HSE06 hybrid DFT run on monoclinic zirconium(IV) oxide, La_Zr center, charge +1, spin 1, about C1 symmetry, nucleus: Zr with 7 O at 2.03 to 2.45 Å, 2.06 Å from the atom with the most spin (remark: a lower, rearranged state exists; the isotropic part is numerically unsure by about 3 MHz; the isotropic part lacks core polarization) finished: isotropic ⁹¹Zr hyperfine coupling a = 7.26 MHz